Simulation summary

In2Ga3AlP6 (Pm) was studied in PET-OMat-S (machine-learned potential), where its average volume per atom equals 23 A^3/atom.
Y3Ga2InN6 (Cm) was studied in PET-MAD-S 1.6 (machine-learned potential), where its highest zone-center phonon frequency of the computed cell equals 637.1 cm-1.
tetragonal Mg3SeTe2 (I-4m2) was studied in HSE06, where its calculated largest gap near EF equals 3.008 eV and its calculated energy of the lowest unoccupied state relative to the highest occupied state equals 3.008 eV.
The neutral tellurium vacancy (next to 2 Bi and 1 Sb) in a sheet of BiSbTe3 (supercell of 20 atoms) was studied in SCAN (remark: doubtful), where its ionization potential equals 4.9 eV.
a (11-20)-oriented trigonal In2GaPAs2 surface (P3m1) (4.2 Å thin film) was studied in PBEsol, where its EA equals 3.7 eV.
Within r²SCAN, carbon-site boron in Nb2CSn MAX phase (on 1 of 8 sublattice sites) is found to have a lattice parameter along the a axis of 3.273 angstrom, a c-axis lattice parameter of 13.78 angstrom, an average distance from the impurity site to the 6 nearest atoms of 2.240 angstrom and a lattice volume change on a per-atom basis of 0.407 %.
Within MEAM (force field), hcp Al (P6_3/mmc) is found to have a highest zone-center phonon frequency of the computed cell of 304.6 cm-1.
A 2D sheet of 2H-SnS2 (P-3m1) (4 monolayers) was studied in SevenNet-0+D3(BJ) (machine-learned potential), where its energy of cleavage equals 0.3 J/m2.
monoclinic Cd6Se3TeS2 (Cm) was studied in Stillinger-Weber (force field), where its average volume per atom equals 28 A^3/atom.
The neutral silicon vacancy (site 3 of 3) in trigonal Ge2Si3C3Sn2 (P3m1) (supercell of 30 atoms) was studied in r²SCAN (remark: doubtful), where its D(E) averaged from about 0.4 eV below to about 0.4 eV above EF equals 0.123 states/eV per atom.
Within PBE+D3(BJ), a 2D sheet of tetragonal CuI (P4/nmm) (3 monolayers) is found to have an ionization potential of 4.6 eV. Measurements on CuI (F-43m) find an ionisation energy of 6 eV (photoemission threshold).
Within PBEsol, the neutral arsenic vacancy in rhombohedral In4PAsSb2 (R3m) (supercell of 32 atoms) (remark: doubtful) is found to have a D(E) averaged from about 0.4 eV below to about 0.4 eV above EF of 0.179 states/eV per atom.